Computed values

| formula | symmetry | system | method | remark | surface energy [J/m²] | experiment |
|---|---|---|---|---|---|---|
| Rb1 Sc1 Te2 | R-3m, no. 166 | (11-20) surface, 6.4 Å thick | HISS | doubtful: it includes the strain energy of another functional's geometry | 0.4 | - |
| O2 Zr1 | C2/m, no. 12 | (110) surface, 9.0 Å thick | LDA | doubtful: it includes the strain energy of another functional's geometry | 0.9 | O2 Zr1 (amorphous): mean surface energy 0.7 J/m² (surface enthalpy, derived from calorimetric data) |
| Ta2 W1 | I4/mmm, no. 139 | (001) surface, 19.5 Å thick | HSE06 | doubtful: it includes the strain energy of another functional's geometry | 2.8 | - |
| B4 Mo1 V2 | Immm, no. 71 | (100) surface, 7.5 Å thick | HSE12s | doubtful: it includes the strain energy of another functional's geometry | 3.8 | - |
| Cu4 Pt7 | P-1, no. 2 | (010) surface, 13.8 Å thick | MEAM (force field) | - | 1.9 | - |
| Pt3 Ru1 | P4/mmm, no. 123 | (110) surface, 9.7 Å thick | PET-MAD-S 1.6 (machine-learned potential) | - | 2.2 | - |
| Au1 Pt4 Sn1 | P2_1/m, no. 11 | (001) surface, 6.9 Å thick | PBEsol | - | 1.2 | - |
| Cd1 Mg1 Te5 Zn3 | R3m, no. 160 | (11-20) surface, 8.8 Å thick | PET-OMat-S+D3(BJ) (machine-learned potential) | - | 0.4 | - |